Computed values

At the G0W0 with spin-orbit coupling level, tetragonal ZrOS (P4/nmm) shows a calculated band gap of 1.80 eV.
According to r2SCAN's bands fitted to HSE06's (with spin-orbit coupling), Mg4CdSb10 (I41) (temperature: 600, bands: hse06, carriers: holes, doping: 19) has a band gap of the bands used, in HSE06 with spin-orbit coupling of 1.31 eV.
At the HSE06 with spin-orbit coupling where it matters, at 300 K level, monoclinic Ge5S18 (P2) (carriers: holes) shows a density-of-states mass of the holes in HSE06 of 4.63 mₑ.
At the r²SCAN level, Ca2Ni (Pnma) shows a density of 2.65 g/cm³, an energy above competing phases of 8 meV/atom, a cohesive energy of 3.02 eV/atom and a states at Fermi level of 0.67 per eV per atom.
At the r2SCAN+rVV10 level, rhombohedral WCdKTe2Cl3 (R3) shows a volume of 27.4 Å³ per atom.
According to r2SCAN+U, orthorhombic lithium metatitanate (Li2TiO3) (Fddd) has a density of 3.45 g/cm³ and an energy above competing phases of -55 meV/atom. Experimentally, Li2TiO3 (β, C2/c) has a density of 3.413 g/cm³ (ceramic, biphasic sample, nominal 20 mol% Li2TiO3 in Li4SiO4, XRD Rietveld refinement).
According to HSE06, orthorhombic potassium hydroxide (KOH) (Cmc21) has a calculated least direct gap of 5.76 eV.
According to a photodiode's simulation (drift-diffusion, with HSE06's gap and AMSET on r2SCAN's bands), monoclinic PSe (P21/c) (remark: for evenly absorbed light, since the calculation absorbs none) has a photodiode bandwidth of 7.83 GHz and a saturation current density of 2166.7 A/cm².
At the r²SCAN level, rhombohedral Sc2Li2CO2 (R-3m) shows a calculated least direct gap of 1.27 eV.
At the r2SCANh, of the electrons alone, at long wavelengths level, SiC (Pa-3) shows a birefringence of 0.000 and a refractive index of 2.984. In the lab, SiC (hexagonal (synthetic moissanite), P63mc) shows a size of the birefringence of 0.043 (single crystal, at 589 nm). In the lab, SiC (hexagonal, P63mc) shows a refractive index of 2.75 (single crystal, at 413.3 nm, 298 K).
At the PBEsol level, hexagonal Ni2SrGe(10-13) (P63/mmc) (treated as non-magnetic) shows a surface energy of 1.22 J/m².
At the perturbation theory (r2SCAN) level, rhombohedral In4HgP4S (R3m) shows an electronic permittivity, as AMSET was given it of 9.5.
According to r2SCAN+rVV10, monoclinic Nb2Ti(40-1) (P21/m) has a work function of 3.61 eV.
At the r2SCAN+U level, hexagonal AuCo2CuO4 (P-6m2) shows a calculated least direct gap of 1.72 eV.
According to an optimally tuned hybrid (PBE-based, with a spin-orbit correction), monoclinic CuAgSb2Se4 (P21/m) has a calculated excess of the least direct gap over the band gap, by the optimally tuned hybrid of 0.04 eV.
According to r²SCAN, orthorhombic NiY2S (Cmcm) has a net magnetic moment of 0.00 μB per atom.